Simulation summary

Task: estimate the binary-encounter-Bethe (BEB) theory on Hartree-Fock orbitals with an ωB97M-V threshold result for gaseous SbH2Cl (name: chlorodihydridoantimony) (remark: not checked against measurements).
Answer: electron-impact ionization rate coefficient (Maxwellian electrons, kT = 2 eV) 2.6e-16 m³/s, electron-impact ionization rate coefficient (Maxwellian electrons, kT = 3 eV) 2.2e-15 m³/s, electron-impact ionization rate coefficient (Maxwellian electrons, kT = 5 eV) 1.4e-14 m³/s and electron-impact ionization rate coefficient (Maxwellian electrons, kT = 10 eV) 6.8e-14 m³/s

Task: estimate the binary-encounter-Bethe (BEB) theory on Hartree-Fock orbitals with an ωB97M-V threshold result for gaseous C(OH)2 (name: dihydroxocarbon) (remark: not checked against measurements).
Answer: electron-impact ionization rate coefficient (Maxwellian electrons, kT = 2 eV) 1.1e-16 m³/s, electron-impact ionization rate coefficient (Maxwellian electrons, kT = 3 eV) 8.1e-16 m³/s, electron-impact ionization rate coefficient (Maxwellian electrons, kT = 5 eV) 5.3e-15 m³/s and electron-impact ionization rate coefficient (Maxwellian electrons, kT = 10 eV) 2.9e-14 m³/s

Q: What does binary-encounter-Bethe (BEB) theory on Hartree-Fock orbitals with an ωB97M-V threshold give for gaseous CF3CHFCHF2 (name: 1,1,1,2,3,3-hexafluoropropane) (remark: not checked against measurements; its ionization threshold is unsure)?
A: The electron-impact ionization rate coefficient (Maxwellian electrons, kT = 2 eV) is 1.7e-17 m³/s, the electron-impact ionization rate coefficient (Maxwellian electrons, kT = 3 eV) is 2.8e-16 m³/s, the electron-impact ionization rate coefficient (Maxwellian electrons, kT = 5 eV) is 3.6e-15 m³/s and the electron-impact ionization rate coefficient (Maxwellian electrons, kT = 10 eV) is 3.4e-14 m³/s.

Task: estimate the binary-encounter-Bethe (BEB) theory on Hartree-Fock orbitals with an ωB97M-V threshold result for gaseous HfF3(NH2) (name: amidotrifluorohafnium) (remark: not checked against measurements; Hartree-Fock's electronic state may differ from DFT's).
Answer: electron-impact ionization rate coefficient (Maxwellian electrons, kT = 2 eV) 7.7e-17 m³/s, electron-impact ionization rate coefficient (Maxwellian electrons, kT = 3 eV) 7.3e-16 m³/s, electron-impact ionization rate coefficient (Maxwellian electrons, kT = 5 eV) 6e-15 m³/s and electron-impact ionization rate coefficient (Maxwellian electrons, kT = 10 eV) 4e-14 m³/s

Q: What does binary-encounter-Bethe (BEB) theory on Hartree-Fock orbitals with an ωB97M-V threshold give for gaseous PbI2 (name: lead diiodide) (remark: not checked against measurements; too low, as an outer core shell is left out)?
A: The electron-impact ionization rate coefficient (Maxwellian electrons, kT = 2 eV) is 1.1e-15 m³/s, the electron-impact ionization rate coefficient (Maxwellian electrons, kT = 3 eV) is 7.3e-15 m³/s, the electron-impact ionization rate coefficient (Maxwellian electrons, kT = 5 eV) is 3.7e-14 m³/s and the electron-impact ionization rate coefficient (Maxwellian electrons, kT = 10 eV) is 1.5e-13 m³/s.

Task: estimate the binary-encounter-Bethe (BEB) theory on Hartree-Fock orbitals with an ωB97M-V threshold result for gaseous AuMe3(PMe3) (name: trimethyl(trimethylphosphine)gold) (remark: not checked against measurements; Hartree-Fock's electronic state may differ from DFT's).
Answer: electron-impact ionization rate coefficient (Maxwellian electrons, kT = 2 eV) 8.4e-16 m³/s, electron-impact ionization rate coefficient (Maxwellian electrons, kT = 3 eV) 5.8e-15 m³/s, electron-impact ionization rate coefficient (Maxwellian electrons, kT = 5 eV) 3.6e-14 m³/s and electron-impact ionization rate coefficient (Maxwellian electrons, kT = 10 eV) 1.8e-13 m³/s

Task: estimate the binary-encounter-Bethe (BEB) theory on Hartree-Fock orbitals with an ωB97M-V threshold result for gaseous IrF2(NH2) (name: amidodifluoroiridium) (remark: not checked against measurements; Hartree-Fock's electronic state may differ from DFT's).
Answer: electron-impact ionization rate coefficient (Maxwellian electrons, kT = 2 eV) 2.1e-16 m³/s, electron-impact ionization rate coefficient (Maxwellian electrons, kT = 3 eV) 1.6e-15 m³/s, electron-impact ionization rate coefficient (Maxwellian electrons, kT = 5 eV) 1e-14 m³/s and electron-impact ionization rate coefficient (Maxwellian electrons, kT = 10 eV) 5.5e-14 m³/s

Q: What does binary-encounter-Bethe (BEB) theory on Hartree-Fock orbitals with an ωB97M-V threshold give for gaseous Mo(cod) (name: (1,5-cyclooctadiene)molybdenum) (remark: not checked against measurements; Hartree-Fock's electronic state may differ from DFT's)?
A: The electron-impact ionization rate coefficient (Maxwellian electrons, kT = 2 eV) is 1.9e-15 m³/s, the electron-impact ionization rate coefficient (Maxwellian electrons, kT = 3 eV) is 1e-14 m³/s, the electron-impact ionization rate coefficient (Maxwellian electrons, kT = 5 eV) is 4.9e-14 m³/s and the electron-impact ionization rate coefficient (Maxwellian electrons, kT = 10 eV) is 2.1e-13 m³/s.